First-principles data

| Compound | System | Theory | Remark | Result |
|---|---|---|---|---|
| WBr5* → WBr4* + Br* on I-precovered, Si-terminated tetragonal WSi2(112) (5.6 I/nm²) | 1.24 nm² cell | optB88-vdW//rev-vdW-DF2 | the same calculation in rev-vdW-DF2 missed its lab check on clean surfaces' barriers; the layer has a lower arrangement that the search missed; the surface itself rearranges; the layer rearranges into a higher form than its reference, and a lower one may exist; may include a further rebuilding of the surface; it binds differently on the clean surface | ΔΔE_TS (covered − clean, each vs. gas phase) 2.97 eV |
| pristine Ir(111) | band of the C-C stretch of CH bonded to two C and Ru (the higher in wavenumber of 2 such; 2 modes per cell) at the reacting site after the step RuCp2 → Ru(C5H5)* + C5H5*, 1.0 nm² cell | r2SCAN+rVV10 | the product may have lower forms | mean length of the bonds involved in the stretch 1.426 Å; bond-parallel Cartesian force constant k∥ between the two bonded atoms 28.0 eV/Å² |
| amorphous ternary oxide containing indium and zinc in a mole ratio of 5 to 1 | O atom (neighbours In at 2.03 Å (which has 5 O), In at 2.06 Å (5 O), In at 2.12 Å (5 O)), defect-free, quenched sample 5 | r²SCAN | not checked against measurements; a learned potential made the glass | initial-state O 1s core-level shift (CLS) from the mean O binding energy in the defect-free film -0.17 eV |
| sphalerite-type ZnS(110) with a 2:1 mix of molecular and dissociated (SH + H) H2S, totaling one molecule per surface Zn | band of the torsion of SH2 bonded to Zn (one mode per cell) at the reacting site after the step S-H* + MoO2Cl2 → S-MoO2Cl* + HCl, 1.2 nm² cell | rev-vdW-DF2 | not checked against measurements; the product may have lower forms; less sure, as it couples to atoms that were held | infrared intensity per cell for polarization perpendicular to the surface 1.3 km/mol |